Calculated properties

amorphous In-Ga-Zn oxide (In:Ga:Zn = 10:1:1), O atom (bonded to 2 In and 1 Ga at 1.84 to 2.12 Å), defect-free, quenched sample 5 by HSE06 on r2SCAN geometries (remark: such values missed their lab check; a learned potential made the glass) => ¹⁷O quadrupole coupling C_Q (eQV_zz/h) 5.63 MHz
bare amorphous Al2O3, etch step (*Br)(*O)(*OH)2AlBr2 → the surface without it + AlBr3(g) (AlBr3 leaving; once the site has reacted with 3 HBr), at the Al that starts bonded to O at 1.86, O at 1.92, O at 1.96, Br at 2.42, Br at 2.60 and Br at 2.65 Å, whose 1.92 Å bond breaks, whose 1.86 Å bond breaks, whose 1.96 Å bond breaks, 1.11 nm² cell by r2SCAN+rVV10 (remark: one patch of a glass that a learned potential made) => outward surface dipole change per cell from before to after the step, with any gas-phase product removed 0.86 e Å
the aqueous equilibrium [WO3(OH)]⁻ + C4H6O5 ⇌ [WO2(C4H4O5)(OH)]⁻ + H2O, ligand, in any protonation state: L-malate by PBE0-D3(BJ)/SMD//B3LYP-D4 with no outer waters (remark: not checked against measurements, and ωB97M-V/SMD's mean absolute error on binding constants is 9.3 log units) => log10(K$_{eq}$) at T = 25 °C 6.8
vitreous HfSiO$_4$, reaction Hf-O + CH3OH → Hf-OCH3 + H-O of one molecule with one Hf-O bond, at the transition state for one representative 2.02 Å Hf–O bond, attacked Hf coordinated by 6 O, leaving O by 3 Hf at 113° and 147° to that bond by r2SCAN+rVV10 (remark: a learned potential made the glass; other bonds change too; the attacked bond doesn't fully break) => imaginary-mode wavenumber with the rest of the host held rigid 533 cm^-1, separation between the Hf under attack and the departing O 2.31 Å, distance between the attacked Hf and the O of the molecule 2.11 Å, d(O_molecule–H_transferred) 1.26 Å, distance between the leaving-group oxygen and the transferring hydrogen 1.15 Å
amorphous In-Zn oxide (In:Zn = 1:1), In atom (bonded to 6 O; 3.43 Å from the defect) at interstitial H (charge +1; as a hydroxyl; nearest metals Zn at 2.5 Å, In at 2.6 Å, In at 2.6 Å, In at 2.7 Å and In at 3.1 Å) by r²SCAN (remark: not checked against measurements; a learned potential made the glass; includes a lasting rearrangement of the glass; without the cell's charged background, about 0.2 eV higher per unit of positive charge; with the core hole its sign may differ) => initial-state In 1s binding energy relative to the average for indium in the defect-free film 0.08 eV, initial-state In 1s core-level binding energy shift relative to the same atom in the defect-free structure 0.42 eV
Ni (space group Fm-3m), (132) surface, unreconstructed, vicinal to (111) by LDA on rescaled PBEsol geometries (remark: not checked against measurements) => workfunction 5.01 eV; vs measured: Ni (Fm-3m): work function 5.15 eV (clean metal electrode)
fluorinated bixbyite In2O3(111), with 3.4 F per nm², reaction In(OH)3* → In vacancy + In(OH)3(g) at a top In atom (originally bonded to 3 O and 3 F), 1.78 nm² cell by rev-vdW-DF2//r2SCAN+rVV10 (remark: not checked against measurements) => E$_{des}$ of the etch product 5.82 eV
amorphous gallium-zinc oxide (1:1 Ga:Zn), O atom (bonded to 2 Ga and 1 Zn; 2.80 Å from the defect) at an O vacancy (charge +2; the missing O was bonded to 3 Ga; nearest metals Ga at 1.8 Å, Ga at 2.2 Å, Ga at 2.5 Å, Zn at 2.9 Å and Zn at 3.8 Å) by r²SCAN (remark: not checked against measurements; a learned potential made the glass; includes a lasting rearrangement of the glass; without the cell's charged background, about 0.2 eV higher per unit of positive charge; with the core hole its sign may differ) => initial-state O 1s binding energy relative to the average for oxygen in the defect-free film 0.12 eV, initial-state O 1s core-level binding energy shift relative to the same atom in the defect-free structure 0.35 eV
diffusion of the pair of substitutional Al and a vacancy on Ti sites along the Σ3 (111)[1-10] symmetric tilt grain boundary in rock-salt TiN by r²SCAN (remark: not checked against measurements) => barrier height for diffusive migration along [1-10] 3.93 eV, barrier height for diffusive migration along [11-2] 3.93 eV, lowest-direction migration energy relative to bulk 0.12 eV, migration barrier in the easiest direction minus the bulk's, plus the segregation energy 0.19 eV
As dangling bond bonded to three Ga in the HfO$_2$/GaAs(110) interfacial region, 1.2 Å into the GaAs from interface 2, the lower (110) face of GaAs against HfO2, total charge 0, reaction: As• + H2O → As-OH + H by r2SCAN+rVV10 (remark: one path at one site in one model; the released atom ends up bonded, not free; an end point may not be fully relaxed; the end is hardly a minimum; not checked against measurements) => relative energy of the final state (zero: separated neutral dangling bond and H$_2$O gas molecule) 1.11 eV
Zr at the coincidence interface of Ir(111) with Si-terminated 3C-SiC(111), substituting on the most open Ir site, one solute atom per 0.77 nm², matched at 4:3 surface cells, rotated by 30°, SiC strained by 1.9% and 1.9% by r²SCAN (remark: not checked against measurements; an idealized interface, with no sites tried inside the SiC) => segregation energy ΔE$_{seg}$ from a bulk Ir substitutional site (negative if bound) -0.85 eV
Cd-doped AlAs (F-43m, 6.8×10²⁰ cm⁻³, 3.12% of Al sites substituted), periodically repeated neutral dopants, lattice constants fixed at the undoped r2SCAN values, no SOC by HSE06 on r2SCAN geometries (remark: not checked against measurements; the mass is rough, as the band is strongly mixed) => v$_{doped}$/v$_{undoped}$ (band velocity at the Fermi surface, supercell folding corrected) 0.98
wurtzite-structure Zn$_{0.67}$Mg$_{0.33}$O with 4.17% cation-site occupancy by gallium and 2.08% charge-compensating metal-site vacancies, fully relaxed, one Zn$_{29}$Mg$_{16}$Ga$_2$O$_{48}$ SQS, uniform switching through the layered hexagonal (P6_3/mmc) structure by r2SCAN+rVV10 (remark: this method missed its lab check; real films switch at far lower fields) => forward-switching intrinsic E$_c$, from the steepest gradient of the energy–polarization path 10.2 MV/cm, E$_c$ (intrinsic, max. path slope, backward) 8.9 MV/cm
Si(100)-2×1 with the dangling bond of every dimer atom saturated by one H, etch step Br2(g) → Br (on a further Si) + Br (on a further Si), with the surface's Si-Si parted, and Si-H formed (the first reaction of Br2 near the Si-Si back bond of (*Si)SiBr3; once the site has reacted with 2 HBr), 1.18 nm² slab model by r2SCAN+rVV10 (remark: its k-points omit Γ, so the gap may be too wide) => theoretical band gap of the thin slab before the reaction step, including surface states 1.80 eV, theoretical electronic gap of the thin slab model at the TS geometry, counting surface states 0.12 eV, theoretical E$_{gap}$ (thin slab, incl. surface states, products adsorbed) 1.23 eV
4H-SiC (space group P6$_3$mc, hexagonal), Zn substituting for Si, 4H polytype, silicon h site, -1 charge state with 1 unpaired spin by HSE (remark: its small supercell probably lowers the symmetry; rough, as its electronic state depends on the k-points) => Zn self-force constant along the softest principal axis 8.1 eV/Å², intermediate principal value of the onsite force-constant tensor Φ$_{ii}$ of the zinc atom 13.7 eV/Å², largest eigenvalue of the on-site force-constant matrix of Zn 14.4 eV/Å²
lone Ir adatom on biaxially stretched single-layer MoS$_2$ (3% tensile strain) by GGA-PBEsol (remark: the same calculation in r2SCAN+rVV10 missed its lab check on barriers) => hopping barrier along the easiest diffusion direction 0.652 eV